Computed values

formula, theory, remark, result
Fm-3m TiN(100) on P63/mmc Zr2N2S(0001), r2SCAN+rVV10, this method failed a lab check: work of separation, separation work 1.83 J m⁻²
"LaAlO3(10-14) (R-3c) covered by Rh2O3(010) (Pbcn), lattice match 2", r2SCAN+rVV10, -, separation work 3.26 J m⁻²; shortest nearest-neighbor distance across the interface 1.94 angstrom; interface dipole (ID) 1.36 eV
TaN(100) (Fm-3m) covered by TiSi(210) (Pnma), r2SCAN+rVV10, -, separation work 2.16 J m⁻²; shortest nearest-neighbor distance across the interface 2.21 angstrom; ΔΦ (TiSi relative to TaN) 1.38 eV
BAs(110) (F-43m) covered by Ba2CaWO6(112) (I4/m), r2SCAN+rVV10, -, separation work 1.70 J m⁻²; shortest nearest-neighbor distance across the interface 1.39 angstrom; interface dipole (ID) -2.11 eV
R-3m NaInS2(10-11) on C2/c SrSiO3(11-1), r2SCAN+rVV10, -, separation work 0.575 J m⁻²; shortest nearest-neighbor distance across the interface 2.16 angstrom; interface dipole (ID) 0.280 eV
Te2SO7(010) (Pmn21) covered by SrMg2Bi2(10-11) (P-3m1), r2SCAN+rVV10, -, separation work 0.322 J m⁻²; shortest nearest-neighbor distance across the interface 2.04 angstrom; interface dipole (ID) -0.925 eV
AgMg(110) coating on tetragonal zirconia-structured ZrO2(001), r2SCAN+rVV10, this method failed a lab check: a work of adhesion's change between two substrates, ideal work of separation (W_sep) 0.960 J m⁻²; work of adhesion (capped at twice the metal surface energy) 0.956 J m⁻²; Young's contact angle 97.0 deg
TeO2(100) (P41212) covered by RbBr(100) (Fm-3m), r2SCAN+rVV10, -, separation work 0.325 J m⁻²; shortest nearest-neighbor distance across the interface 2.77 angstrom; interface dipole (ID) 0.229 eV
"Al2TiO5(010) (Cmcm) covered by Pt2Si(112) (I4/mmm), lattice match 3", r2SCAN+rVV10, this method failed a lab check: work of separation, separation work 1.02 J m⁻²
"Pnma Sr2Si(010) on R-3c Al2O3(0001), fit 2", r2SCAN+rVV10, -, separation work 2.18 J m⁻²; shortest nearest-neighbor distance across the interface 2.34 angstrom; interface dipole (ID) 1.53 eV
Mo(110) coating on Sr-terminated SrHfO3(101), r2SCAN+rVV10, this method failed a lab check: a work of adhesion's change between two substrates, ideal work of separation (W_sep) 1.09 J m⁻²; work of adhesion (capped at twice the metal surface energy) 1.09 J m⁻²; Young's contact angle 133 deg
Bi2GeO5(110) (Cmc21) covered by HfGeTe4(010) (Cmc21), r2SCAN+rVV10, -, separation work 0.265 J m⁻²; shortest nearest-neighbor distance across the interface 2.72 angstrom; interface dipole (ID) 0.480 eV
"Fm-3m Au(110) on R-3m KSmS2(0001), fit 3", r2SCAN+rVV10, this method failed a lab check: work of separation, separation work 0.448 J m⁻²
TiSi(210) (Pnma) covered by NbN(100) (Fm-3m), r2SCAN+rVV10, -, separation work 1.86 J m⁻²; shortest nearest-neighbor distance across the interface 1.91 angstrom; ΔΦ (NbN relative to TiSi) -1.28 eV
HgCdO2(100) (C2/m) covered by LaBi(100) (Fm-3m), r2SCAN+rVV10, this method failed a lab check: work of separation, separation work 1.33 J m⁻²
"Ba2MgWO6(110) (Fm-3m) covered by Ge(110) (Fd-3m), lattice match 2", r2SCAN+rVV10, -, separation work 1.15 J m⁻²; shortest nearest-neighbor distance across the interface 1.95 angstrom; interface dipole (ID) 1.84 eV
Sb2Te(0001) (P-3m1) covered by NiAl(110) (Pm-3m), r2SCAN+rVV10, -, separation work 0.995 J m⁻²; shortest nearest-neighbor distance across the interface 2.46 angstrom; ΔΦ (NiAl relative to Sb2Te) 0.541 eV
P42/nmc ZrO2(101) on I4/mmm Ca4P2O(110), r2SCAN+rVV10, -, separation work 0.682 J m⁻²; shortest nearest-neighbor distance across the interface 2.31 angstrom; interface dipole (ID) 1.06 eV
Nb3S4(10-10) (P63/m) covered by Li(110) (Im-3m), r2SCAN+rVV10, -, separation work 2.01 J m⁻²; shortest nearest-neighbor distance across the interface 2.39 angstrom; ΔΦ (Li relative to Nb3S4) -1.68 eV
Ba3SiO5(112) (I4/mcm) covered by Ca2Si(011) (Pnma), r2SCAN+rVV10, -, separation work 1.59 J m⁻²; shortest nearest-neighbor distance across the interface 2.26 angstrom; interface dipole (ID) 3.20 eV
"AgCd2GaS4(100) (Pmn21) covered by CdS(11-20) (P63mc), lattice match 2", r2SCAN+rVV10, -, separation work 1.10 J m⁻²; shortest nearest-neighbor distance across the interface 2.48 angstrom; interface dipole (ID) -0.165 eV
Pnma Pt2Ge3(100) on P63/mmc Ta2GaC(0001), r2SCAN+rVV10, -, separation work 4.16 J m⁻²; shortest nearest-neighbor distance across the interface 2.57 angstrom; ΔΦ (Pt2Ge3 relative to Ta2GaC) -0.450 eV
P-3m1 La2O3(0001) on R-3m Bi2GeTe4(0001), r2SCAN+rVV10, -, separation work 0.285 J m⁻²; shortest nearest-neighbor distance across the interface 3.21 angstrom; interface dipole (ID) -0.0680 eV
"Tc(0001) (P63/mmc) covered by Li(100) (Im-3m), lattice match 3", r2SCAN+rVV10, -, separation work 2.04 J m⁻²; shortest nearest-neighbor distance across the interface 2.61 angstrom; ΔΦ (Li relative to Tc) -1.67 eV
"BN(110) (F-43m) covered by ScPt3(110) (Pm-3m), lattice match 2", r2SCAN+rVV10, this method failed a lab check: work of separation, separation work 1.80 J m⁻²
R-3m RbDyS2(10-14) on Pnma BaI2(001), r2SCAN+rVV10, -, separation work 0.544 J m⁻²; shortest nearest-neighbor distance across the interface 3.13 angstrom; interface dipole (ID) -0.274 eV
"La2O3(0001) (P-3m1) covered by Bi2O2S(021) (Pnnm), lattice match 2", r2SCAN+rVV10, -, separation work 0.815 J m⁻²; shortest nearest-neighbor distance across the interface 2.23 angstrom; interface dipole (ID) 0.435 eV
CuAl2(211) (I4/mcm) covered by NbP(103) (I41md), r2SCAN+rVV10, -, separation work 2.23 J m⁻²; shortest nearest-neighbor distance across the interface 2.27 angstrom; ΔΦ (NbP relative to CuAl2) 0.727 eV
C2/c GdNbO4(010) on P-3m1 Ge2Sb2Te5(0001), r2SCAN+rVV10, -, separation work 0.335 J m⁻²; shortest nearest-neighbor distance across the interface 3.18 angstrom; interface dipole (ID) 0.108 eV
Fd-3m Si(100) on Cmcm Sr2Ta2O7(010), r2SCAN+rVV10, -, separation work 0.937 J m⁻²; shortest nearest-neighbor distance across the interface 1.72 angstrom; interface dipole (ID) 1.72 eV
"VIr3(100) (Pm-3m) covered by Ir(100) (Fm-3m), lattice match 3", r2SCAN+rVV10, -, separation work 8.17 J m⁻²; shortest nearest-neighbor distance across the interface 2.65 angstrom; ΔΦ (Ir relative to VIr3) 0.445 eV
ZnSe(100) (F-43m) covered by MgS(100) (Fm-3m), r2SCAN+rVV10, -, separation work 0.435 J m⁻²; shortest nearest-neighbor distance across the interface 2.41 angstrom; interface dipole (ID) -1.09 eV